Computed values

Within transition-state theory on HSE06-D3(BJ)//r2SCAN+rVV10, the reaction C4H9S* → C4H8 + S* + H* at a full inhibitor layer of butanethiol (bound by BuSH + NH2* → C4H9S* + NH3; 3.8 per nm²) on amino-functionalized HfO₂(001) (monoclinic phase, μ-NH₂ coverage 3.8/nm², μ-OH coverage 3.8/nm²) (1.06 nm² cell) (remark: r2SCAN+rVV10 missed its lab check on layers' densities and losses; a higher saddle may lie on the way; other bonds change too; the slab has a lower form; with estimated vibrations) is found to have a log10 of the rate constant of the forward reaction in s⁻¹ (250 °C) of -15.5.